DFT results

Cr3Ge (space group Cmmm)
functional: WC
density of states within about 0.2 eV of the Fermi level: 0.880 states/eV per atom
mean Fermi velocity: 3.140 10⁵ m/s

TaVC (space group P3m1)
functional: r2SCAN
density of states within about 0.2 eV of the Fermi level: 0.322 states/eV per atom
mean Fermi velocity: 2.903 10⁵ m/s

Ag4CuAl5 (space group P-6m2)
functional: r2SCAN+D4
density of states within about 0.2 eV of the Fermi level: 0.236 states/eV per atom

TiReS3Se (space group #156)
functional: PBE
density of states within about 0.2 eV of the Fermi level: 0.641 states/eV per atom

InAsS4, freestanding sheet, biaxial in-plane strain ε = +4%
functional: PBEsol
remark: doubtful: the average over energy may be far from the value at the Fermi level itself, and can even change the other way
density of states within about 0.2 eV of the Fermi level: 0.468 states/eV per atom

titanium nitride, -2% [001] uniaxial strain
functional: WC
density of states within about 0.2 eV of the Fermi level: 0.414 states/eV per atom
mean Fermi velocity: 7.149 10⁵ m/s

Mo3CrN4 (space group #164), +1.6% [1-100] uniaxial strain
functional: r2SCAN
density of states within about 0.2 eV of the Fermi level: 0.570 states/eV per atom
energy relative to the unstrained cell: 3.766 meV/atom
uniaxial stress, positive in tension: 7.638 GPa

Zr3STe5 (space group P3m1), -1% biaxial strain in the (0001) plane
functional: LDA
density of states within about 0.2 eV of the Fermi level: 0.323 states/eV per atom

MoReTe4 (space group #187)
functional: rev-vdW-DF2
density of states within about 0.2 eV of the Fermi level: 0.667 states/eV per atom

Mg3Cu5 (space group #21), +2% [001] uniaxial strain
functional: SCAN
density of states within about 0.2 eV of the Fermi level: 0.298 states/eV per atom

CuCo2AlO4 (space group #12), +1.5% biaxial strain parallel to (001), zero out-of-plane strain
functional: PBE
density of states within about 0.2 eV of the Fermi level: 0.358 states/eV per atom
energy relative to the unstrained cell: 6.430 meV/atom
mean in-plane stress, positive in tension: 6.252 GPa

rocksalt indium arsenide, +1.6% biaxial strain parallel to (111), zero out-of-plane strain
functional: LDA
density of states within about 0.2 eV of the Fermi level: 0.558 states/eV per atom
mean Fermi velocity: 8.697 10⁵ m/s
energy relative to the unstrained cell: 5.952 meV/atom
mean in-plane stress, positive in tension: 2.548 GPa

Ta3TiB4 (space group #221), lattice fixed to that of Ta3TiC4
functional: PBE
density of states within about 0.2 eV of the Fermi level: 0.217 states/eV per atom

ZrMoPBr (space group #25)
functional: PBE+D3(BJ)
density of states within about 0.2 eV of the Fermi level: 0.492 states/eV per atom
mean Fermi velocity: 2.292 10⁵ m/s

hafnium ditelluride (space group #164)
functional: PBE+D3(BJ)
density of states within about 0.2 eV of the Fermi level: 0.295 states/eV per atom
mean Fermi velocity: 5.130 10⁵ m/s

InGaNAs (space group #160), -3% (0001) biaxial strain
functional: LDA
density of states within about 0.2 eV of the Fermi level: 0.127 states/eV per atom